First-principles data

InPdRhY (F-43m), (110) face, slab thickness = 4.7 Å; r²SCAN; work function: 3.46 eV
Bi6SeS5Te3 (Cm); GAM; electron effective mass: 0.19 m_e
W2Ba3O9 (R-3m), Sr substitutional on Ba (SrBa) (site 1 of 2), 1 of 12 replaced; r²SCAN; substitution energy: -0.06 eV
ScMo2Al4 (I4/mmm), neutral C interstitial, 28-atom cell, from the pure elements; GGA-PBEsol; formation energy: 1.25 eV
InPd5Sc6 (C2/m); TM; density of states within about 0.4 eV of the Fermi level: 0.721 states/eV per atom
VTi2Ge6 (C222), (001) face, slab thickness = 6.7 Å; r²SCAN; work function: 4.09 eV
MgPb2Sn2S5 (R3m), (11-20) surface, 8.0 Å film; GGA-PBEsol; surface energy: 0.31 J/m2
HfTaVC2 (R3m), (11-20) surface, 7.8 Å film; r²SCAN; calculated band gap: 0.00 eV
GaRu2V (Fm-3m), neutral antisite vanadium on the Ga sublattice, 32 atoms/cell; GGA-PBEsol; density of states within about 0.4 eV of the Fermi level: 0.446 states/eV per atom
MoVNb2 (Fm-3m), neutral antisite Mo on the vanadium sublattice (Mo_V), 32 atoms/cell; r²SCAN; density of states within about 0.4 eV of the Fermi level: 1.136 states/eV per atom
RuVNb4 (P4/mmm), Cu substitutional on Ru (Cu_Ru), 1 of 4 replaced; HSE; density of states within about 0.4 eV of the Fermi level: 0.797 states/eV per atom
RuPd3La2Ge4 (P-4m2), neutral Ge vacancy (VGe) (site 1 of 3), vs. pure elements, 30 atoms/cell; SOGGA11 (remark: doubtful: it includes the strain energy of another functional's geometry); formation energy: 1.30 eV
CuAg2SbS4 (I-42m), As substitutional on S (AsS), 1 of 16 replaced; DFT-LDA; density of states within about 0.4 eV of the Fermi level: 0.281 states/eV per atom
CdK2GeSe4 (I-42m), (001) face, slab thickness = 10.2 Å; GGA-PBEsol; electron affinity: 5.21 eV
Al2PdPtCa (P4/nmm), neutral Al vacancy (VAl) (5-fold site), 30 atoms/cell; r2SCAN+SOC; density of states within about 0.4 eV of the Fermi level: 0.417 states/eV per atom
CuSr2Sb (I4/mmm); SevenNet-l3i5+D3(BJ) (machine-learned potential); volume: 29.0 Å³/atom
Al2Ga4InP7 (R3m); HSE; calculated widest gap near the Fermi level: 1.929 eV; calculated gap between filled and empty levels: 1.929 eV
Fe6Pt2PdNi (P4mm), Ru substituting for Fe (site 1 of 6), 16.7% Ru; r²SCAN; density of states within about 0.4 eV of the Fermi level: 0.763 states/eV per atom; spin polarisation near the Fermi level: -36.07 %; net spin moment of the cell: 17.21 μB; largest spin moment on one atom: 3.302 μB
KCsS2 (Imm2); MACE-MPA-0 (machine-learned potential) (remark: doubtful: it relaxed to a cell whose proportions differ from the given one's by over 8%); bulk modulus: 15 GPa
Mn12La (I4/mmm), neutral Mn vacancy (VMn) (10-fold site), 26 atoms/cell; GGA-PBEsol (remark: doubtful); density of states within about 0.4 eV of the Fermi level: 1.341 states/eV per atom; spin polarisation near the Fermi level: 0.13 %; net spin moment of the cell: 7.615 μB; largest spin moment on one atom: 1.776 μB
InTi3Mg2 (Amm2); r²SCAN; formation energy: 0.08 eV/atom
NiAgCu2In2 (P3m1), (11-20) surface, 4.4 Å film; r²SCAN; work function: 4.22 eV
Ni2PtCo (I4/mmm); optB88-vdW; magnetic moment: 0.84 μB/atom
rock-salt ZrC (Fm-3m); r2SCAN+SOC; density of states within about 0.4 eV of the Fermi level: 0.135 states/eV per atom